Formula; Symmetry; Theory; Remark; Result
CaYPdPt; Amm2; r2SCAN; -; "⟨q_Bader⟩(Ca) 1.36 e; ⟨q_Bader⟩(Y) 1.72 e; ⟨q_Bader⟩(Pd) -1.32 e; ⟨q_Bader⟩(Pt) -1.76 e"
ordered NbW0.8Mo0.2; P4/mmm, #123; r2SCAN; -; DOS(E_F) (with SOC) 0.57 per eV per atom
Ba3SiBr2; Immm, #71; r2SCAN+rVV10; -; "imaginary part of the interband dielectric function at 3 eV 4.3; imaginary part of the interband dielectric function at 5 eV 4.6"
Pm6TeO12; R-3, #148; r2SCAN; 4f levels left out; "E above hull 0.0 meV atom⁻¹; calculated density 6.95 g/cm^3; formation enthalpy with spin-orbit coupling -3.250 eV/atom"
YSc2Au; Immm; r2SCAN; -; "minimum Sc–Au interatomic distance 2.87 angstrom; minimum Y–Au interatomic distance 3.09 angstrom"
CeNi4Si; Cmmm, #65; r2SCAN; -; "cerium 5d occupation number per atom 2.8; occupied Ce 5d band center relative to the Fermi level -3.08 eV; cerium 4f occupation number per atom 1.0; occupied Ce 4f band center relative to the Fermi level -1.25 eV; nickel 3d occupation number per atom 8.8; occupied Ni 3d band center relative to the Fermi level -2.21 eV"
YMgO(BO3); Pnma, #62; r2SCAN shifted to the HSE06 gap; -; "refractive index n along [100] at λ = 589 nm 1.75; n (E ∥ b, λ = 589 nm) 1.74; refractive index at 589 nm for light polarized along c 1.75"
Hf4NiIr3; I4/mmm; r2SCAN; -; "bandwidth of hyperbolic dispersion 0.00 eV; average interband ε₂ between 800 and 2500 nm 38"